When a C atom (in C5H12CuNO; bonded to 3 H and C) of the adsorbed product of the step O-H* + Cu(dmap)2 → O-Cu(dmap)* + Hdmap (dmap = 1-dimethylamino-2-propoxo) on silanol-terminated SiO2 (α-cristobalite, (101) face) with 4.9 single ≡Si–OH sites per nm² (at a coverage of 0.61/nm²) is calculated with r2SCAN ΔSCF on r2SCAN+rVV10 geometries (remark: not checked against measurements; the product may have lower forms), the core-level C 1s binding-energy shift (relative to C bonded to 4 H in gaseous CH4) is 0.07 eV, the initial-state part of the C 1s shift (relative to C bonded to 4 H in gaseous CH4) is 1.35 eV and the final-state (screening) part of the C 1s shift (relative to C bonded to 4 H in gaseous CH4) is -1.28 eV.
We ran PBEsol ΔSCF on r2SCAN+rVV10 geometries on a C atom (in CH3Cl2Si; bonded to 3 H and Si) of reacted SiMeCl3 (split into CH3Cl2Si (on Hf and O) and Cl (on Hf)) on hydroxylated monoclinic HfO2(-111), with 2.3 terminal OH and 2.3 bridging OH per nm² (coverage 0.76 per nm²) (remark: not checked against measurements; other products may be lower) and found that its core-level C 1s binding-energy shift (relative to C bonded to 3 H and Si in gaseous SiMeCl3) is -1.36 eV.
We ran HSE06 ΔSCF on r2SCAN+rVV10 geometries on a C atom (bonded to H, O and C, and to O of the surface) of intact adsorbed benzaldehyde on hydroxylated (-111) surface of monoclinic ZrO2 with 4.5 bridging OH groups per nm² (at a coverage of 0.75/nm²) (remark: not checked against measurements; a bond of the surface opens) and found that its core-level C 1s binding-energy shift (relative to C bonded to H, O and C in gaseous benzaldehyde) is -0.51 eV.
When a C atom (in a molecule with no bond to the surface; bonded to 2 C and Si) of intact adsorbed SiPh(OMe)3 on α-Al2O3 (0001) (hydroxylated, bridging OH: 15.3 nm⁻²) (at a coverage of 0.73/nm²) is calculated with r2SCAN ΔSCF on r2SCAN+rVV10 geometries (remark: not checked against measurements), the core-level C 1s binding-energy shift (relative to C bonded to 2 C and Si in gaseous SiPh(OMe)3) is -0.31 eV, the initial-state part of the C 1s shift (relative to C bonded to 2 C and Si in gaseous SiPh(OMe)3) is 0.42 eV and the final-state (screening) part of the C 1s shift (relative to C bonded to 2 C and Si in gaseous SiPh(OMe)3) is -0.73 eV.